{"formula": "an O vacancy near the interface of amorphous ZrO2 on amorphous SiO2", "case": "2.7 Å into the amorphous SiO2 from interface 2, at a site bonded to 2 Si", "xc": "DFT-HSE06", "remark": "one site in one model; shallow levels aren't counted", "equilibrium charge state for EF = E_VBM of a-ZrO₂ [e]": 2, "q at EF = E_CBM of amorphous ZrO₂ [e]": 0.00}